Simulation summary

DFT-r2SCAN predicts that 2H-aluminum phosphide (remark: without LO-TO splitting) has a top zone-centre optical mode of 439 cm⁻¹. DFT-PBEsol predicts that monoclinic AlPt2Ni2 (space group No. 12) (remark: without LO-TO splitting) has a top zone-centre optical mode of 323 cm⁻¹. DFT-PBEsol predicts that cubic caesium sulfide (space group No. 225) (remark: without LO-TO splitting) has a top zone-centre optical mode of 135 cm⁻¹. PET-OMat-S (machine-learned potential) predicts that orthorhombic Cu2AgPt (space group No. 65) (remark: without LO-TO splitting) has a top zone-centre optical mode of 226 cm⁻¹. PET-OMAD-S (machine-learned potential) predicts that cubic Al2CoFe (space group No. 225) (pressure: 5 GPa) (remark: without LO-TO splitting) has a top zone-centre optical mode of 379 cm⁻¹. DFT-PBEsol predicts that tetragonal CuRb4KO2Se (space group No. 123) (remark: without LO-TO splitting) has a top zone-centre optical mode of 626 cm⁻¹. DFT-PBEsol gives orthorhombic Zr2Mg2SrO7 (space group No. 44) (in the SrMg2Ti2O7 lattice) (remark: without LO-TO splitting) a top zone-centre optical mode of 903 cm⁻¹. PET-OMat-S (machine-learned potential) gives trigonal Ga2CuPt2 (space group No. 164) (remark: without LO-TO splitting) a top zone-centre optical mode of 205 cm⁻¹.